ωB97X-D3(BJ) gives gaseous MoCl5(py)⁻ (triplet, anion of: pentachloro(pyridine)molybdenum) a max. bond angle Cl-Mo-N of 180 deg.